First-principles data

NH$_2$/Nb(110), clean surface, adsorbed without dissociation, 0.81/nm² | rev-vdW-DF2 | shortest bond from adsorbate N to surface Nb 2.25 Å